Simulation summary

Task: estimate the RPBE result for interstitial H next to a vacancy of Ti in TiSi [Pnma] (remark: not checked against measurements).
Answer: formation energy relative to the most stable H site in the extreme Ti-rich limit, where a native defect has zero formation energy 4.00 eV, formation energy relative to the most stable H site in the extreme Si-rich limit, where a native defect has zero formation energy 0.23 eV and defect formation energy relative to the lowest-energy H site, with chemical potentials halfway between their extremes 1.83 eV